Simulation summary

Compound, Case, Method, Remark, Result
S-doped cubic BN (F-43m) with 6.25% of the N sites substituted (5.3×10²¹ cm⁻³), "periodic dopants in charge state q = 0, undoped lattice parameters from r2SCAN, w/o SOC", DFT-r2SCAN, not checked against measurements, "root-mean-square matrix element for electron scattering by dopants, multiplied by the cell volume, at wavevector transfer 1.74 Å⁻¹ and 0.00 eV from the band edge 13 eV Å³"
cubic SrTiO3 (Pm-3m) doped with Zr on 3.7% of the Ti sites (6.2×10²⁰ cm⁻³), "periodic dopants in charge state q = 0, undoped lattice parameters from r2SCAN, w/o SOC", LAK on r²SCAN geometries, not checked against measurements; forms that distort the whole host were lower, "root-mean-square matrix element for electron scattering by dopants, multiplied by the cell volume, at wavevector transfer 0.54 Å⁻¹ and 0.04 eV from the band edge 44 eV Å³"
InGaZnO4 (R3m) with Y on 6.25% of the Zn sites (7.7×10²⁰ cm⁻³), "crystal with Ga and Zn in separate layers, periodic array of neutral dopants, at the undoped r2SCAN lattice, no spin-orbit coupling", LAK on r²SCAN geometries, not checked against measurements, "root-mean-square matrix element for electron scattering by dopants, multiplied by the cell volume, at wavevector transfer 0.60 Å⁻¹ and 1.09 eV from the band edge 8 eV Å³"
"Te-substituted 2H-WS2 (P63/mmc, 2.08% of S replaced, N_Te = 7.7×10²⁰ cm⁻³)", "layered bulk, neutral dopants in a periodic supercell, undoped r2SCAN+rVV10 lattice parameters, without SOC", HSE06 on r²SCAN+rVV10 geometries, not checked against measurements, "root-mean-square matrix element for electron scattering by dopants, multiplied by the cell volume, at wavevector transfer 0.66 Å⁻¹ and 0.00 eV from the band edge 23 eV Å³"